Calculated properties

## (2×1)-reconstructed Si(100) surface with each dimer capped by one OH and one H and all OH on the same side of the row, band of the C-H stretch of CH2 bonded to C and N (the lower in wavenumber of 2 such; one mode per cell) at the reacting site after the step O-H* + Hf(NEtMe)4 → O-Hf(NEtMe)3* + HNEtMe, 1.2 nm² supercell
r²SCAN+rVV10 results
remark: the product may have lower forms
harm. freq.: 2933 cm^-1
0→1 transition wavenumber (Morse oscillator estimate): 2795 cm^-1
harmonic wavenumber ν̃ of the deuterated analogue (D instead of H): 2139 cm^-1

## OH-terminated α-cristobalite SiO₂(101) with 4.9 single Si-OH groups per nm², band of the antisymmetric C-H stretch of CH3 bonded to O (6 modes per cell) at the reacting site after the step O-H* + Hf(OMe)4 → O-Hf(OMe)3* + MeOH, 1.6 nm² supercell
rev-vdW-DF2 results
remark: such values missed their lab check in r2SCAN+rVV10; the product may have lower forms
harmonic vibrational frequency (intensity-weighted average): 2975 cm^-1